DFT results

r2SCAN+rVV10 gives triclinic C$_{14}$H$_{16}$CdN$_{10}$O$_{8}$ [P$\bar{1}$, triclinic] an electron effective mass of 4.20 m_0. r2SCAN+rVV10 predicts that Cd2SnSiAs4 [I-42m] has a partial DOS of Cd 4d states at E$_{F}$ per eV and Cd atom of 0.002, a partial DOS of Sn 5s states at E$_{F}$ per eV and Sn atom of 0.001, a partial DOS of Sn 5p states at E$_{F}$ per eV and Sn atom of 0.001, a partial DOS of Si 3p states at E$_{F}$ per eV and Si atom of 0.001, a partial DOS of As 4s states at E$_{F}$ per eV and As atom of 0.00 and a partial DOS of As 4p states at E$_{F}$ per eV and As atom of 0.026. r2SCAN predicts that orthorhombic InZn$_{6}$Ti$_{5}$ [Immm, orthorhombic] has an E$_{f}$ of -0.21 eV atom⁻¹. r2SCAN+U shifted to the HSE06 gap predicts that rhombohedral SnMnBi$_{2}$O$_{6}$ [R3, rhombohedral] has a refractive index in the long-wavelength limit of 2.26, a clamped-ion dielectric permittivity ε(∞) of 5.11, a real part of the complex refractive index at 589 nm of 2.35, a zero-frequency electronic birefringence Δn(0) of 0.048, a birefringence Δn at 589 nm of 0.063 and a constringence of 19. r2SCAN predicts that tetragonal AuPd$_{2}$Sc$_{5}$ [I4/mcm, tetragonal] has a volume of 20.2 Å³/atom. r2SCAN gives tetragonal GaFeMnCr [I$\bar{4}$m2, tetragonal] a V$_{zz}$ at the Cr nucleus of -1.42 ×10²¹ V/m², a Cr quadrupolar asymmetry parameter η$_{Q}$ of 0.00, an absolute value of the nuclear quadrupole coupling constant of chromium of 5.15 MHz, a highest NQR transition frequency for Cr of 2.57 MHz, a V$_{zz}$ at the Mn nucleus of 0.93 ×10²¹ V/m² and a Mn quadrupolar asymmetry parameter η$_{Q}$ of 0.00. r2SCAN predicts that Mg5Pt [Pmma] has an E$_{f}$ of -0.34 eV atom⁻¹. r2SCAN predicts that ScVNi2Sn2 [Pmn21] has an average Bader charge of Sc of 1.53 e, an average Bader charge of V of 1.08 e, an average Bader charge of Ni of -1.06 e and an average Bader charge of Sn of -0.24 e.